Computed values

Q: What does HISS give for a Sn_Ge center (site 1 of 2) in rhombohedral Ge₃Te₄ in No. 166 (substitution level 1/12)?
A: The near-Fermi-level density of states (DOS, window half-width ≈ 0.4 eV) is 0.451 states/eV per atom.

Q: What does vdW-DF2 give for a (010)-oriented monoclinic Pb₃Zn₂S₅ surface in No. 12 (film thickness 4.1 Å) (remark: doubtful: it includes the strain energy of another functional's geometry)?
A: The surface energy per unit area is 0.22 J/m².